First-principles data

| crystal | case | theory | Ti–Ge distance for the bond formed in the reaction, in the product [Å] |
|---|---|---|---|
| H-passivated Ge(100)-(2×1), each dimer atom bonded to one H | reaction Ge-H* + TiCl4 → Ge-TiCl3* + HCl (ligand exchange on a hydrogen-ended surface), 1.28 nm² surface cell | r²SCAN+rVV10 | 2.54 |